PBEsol on r²SCAN geometries run on cubic RuSi (space group Pm-3m, No. 221), solute Y atoms, rich limits set by the pure elements or spontaneous vacancies, ignoring other compounds (remark: the same calculation in r2SCAN missed its lab check; may not be converged with the cell's size; this route is in doubt) finished: equilibrium activation energy Q for diffusion via Ru vacancies in the Ru-rich limit, measured from its lowest-energy site = 7.24 eV, Q (V_Ru mechanism, equilibrium, Si-rich, from the most stable site) = 4.48 eV